At the HSE06 hybrid DFT level, a Vac(Au)^× center (site 3 of 3) in Cs4Au3Ag (Pmm2, orthorhombic) (32-atom cell, from the pure elements) (remark: doubtful: it includes the strain energy of another functional's geometry) shows a ΔE_f of 0.6 eV.